At the DFT-HSE06 level, the platinum-antimony pair (PtSi–SbSi) in elemental silicon (Si) (net charge 0, electron spin 1/2, roughly Cs local symmetry) shows a total spin population on the Pt atoms of 0.24 electrons, a total spin population on the Sb atoms of 0.01 electrons and a total spin population on the Si atoms of 0.75 electrons.